{"compound": "Hf5BN4", "space_group": "I4/m", "method": "DFT-r2SCAN", "ΔHf [eV per atom]": -1.72}
{"compound": "AgCdAlTe3", "space_group": "Cm", "method": "DFT-r2SCAN", "ΔHf [eV per atom]": -0.46}
{"compound": "barium zirconium borate (BaZr(BO3)2)", "space_group": "R-3", "method": "DFT-r2SCAN", "ΔHf [eV per atom]": -3.18}
{"compound": "β-iron disilicide", "method": "DFT-r2SCAN", "ΔHf [eV per atom]": -0.28, "measured": "formation enthalpy = -19.4 kcal/mol, or -0.28 eV/atom (β-lebeauite, 298 K)"}
{"compound": "B1 quicklime", "method": "r2SCAN+rVV10", "ΔHf [eV per atom]": -3.28, "measured": "formation enthalpy = -635.09 kJ/mol"}
{"compound": "WC-type vanadium mononitride", "method": "DFT-r2SCAN", "ΔHf [eV per atom]": -1.35, "measured": "VN (B1, Fm-3m): formation enthalpy = -217.3 kJ/mol"}
{"compound": "Hf3GeO8", "space_group": "I-42m", "method": "DFT-r2SCAN", "ΔHf [eV per atom]": -3.30}
{"compound": "Y4HfN5", "space_group": "C2/m", "method": "DFT-r2SCAN", "ΔHf [eV per atom]": -1.98}
{"compound": "HfMoN", "space_group": "P4/nmm", "method": "DFT-r2SCAN", "ΔHf [eV per atom]": -1.28}
{"compound": "Ti2GaN", "space_group": "P6_3/mmc", "method": "DFT-r2SCAN", "ΔHf [eV per atom]": -1.33}
{"compound": "Be2Sn2AsP3", "space_group": "C2", "method": "DFT-r2SCAN", "ΔHf [eV per atom]": -0.28}
{"compound": "CuBe2GaS4", "space_group": "I-42m", "method": "DFT-r2SCAN", "ΔHf [eV per atom]": -0.94}
{"compound": "Ni2HfSb", "space_group": "P6_3/mmc", "method": "DFT-PBEsol", "ΔHf [eV per atom]": -0.57}
{"compound": "SrGeSe2", "space_group": "Pmc21", "method": "r2SCAN+rVV10", "ΔHf [eV per atom]": -1.29}
{"compound": "zirconium monoboride (ZrB)", "space_group": "R-3m", "method": "DFT-r2SCAN", "ΔHf [eV per atom]": -0.76}
{"compound": "Mn3Co4Ga", "space_group": "I4/mmm", "method": "DFT-r2SCAN", "ΔHf [eV per atom]": -0.16}
{"compound": "CdGaON", "space_group": "Pca21", "method": "r2SCAN+rVV10", "ΔHf [eV per atom]": -0.97}
{"compound": "LaBi", "space_group": "Fm-3m", "method": "r2SCAN+rVV10", "ΔHf [eV per atom]": -1.30, "measured": "formation enthalpy = -53 kcal/mol (NaCl type)"}
{"compound": "Li4Hg3Sb", "space_group": "I4/mmm", "method": "r2SCAN+rVV10", "ΔHf [eV per atom]": -0.42}
{"compound": "Hf2NiAl3", "space_group": "R-3m", "method": "DFT-r2SCAN", "ΔHf [eV per atom]": -0.59}
{"compound": "Cu2CdIn2Se5", "space_group": "Cm", "method": "DFT-r2SCAN", "ΔHf [eV per atom]": -0.59}
{"compound": "CoGaGe2", "space_group": "Cmcm", "method": "DFT-r2SCAN", "ΔHf [eV per atom]": 0.07}
{"compound": "Zn3SeS2", "space_group": "Cc", "method": "DFT-r2SCAN", "ΔHf [eV per atom]": -0.93}
{"compound": "V5Se4", "space_group": "I4/m", "system": "non-spin-polarized", "method": "DFT-r2SCAN", "ΔHf [eV per atom]": -0.73}